Calculated properties

substitutional N on the O site in amorphous Ga-Zn-O (Ga:Zn = 2:1), O site, first coordination shell in the undefected structure: 2 Ga (1.83, 1.84 Å) + 1 Zn (2.02 Å) by HSE06 (remark: a learned potential made the glass; not checked against measurements, and a related check on crystals missed; one site in one model) => reaction energy for filling the oxygen vacancy with ½N2 (charge state 0 → -1, Fermi level at the CBM, negative if favorable) 0.05 eV, reaction energy for filling the oxygen vacancy with ½N2 (charge state +2 → -1, Fermi level at the CBM, negative if favorable) -1.41 eV
substitutional chlorine impurity (Cl_O) in amorphous InGaZnO4 prepared by melt quenching at 270 K/ps, O site originally coordinated by Ga (1.84 Å), two Zn (2.05 and 2.18 Å) and In (2.14 Å) by r2SCAN (remark: a learned potential made the glass; not checked against measurements; one site in one model; includes a lasting rearrangement of the glass) => reaction energy for filling the oxygen vacancy with ½Cl2 (charge state 0 → +1, Fermi level at the CBM, negative if favorable) -2.34 eV, reaction energy for filling the oxygen vacancy with ½Cl2 (charge state +2 → +1, Fermi level at the CBM, negative if favorable) -3.07 eV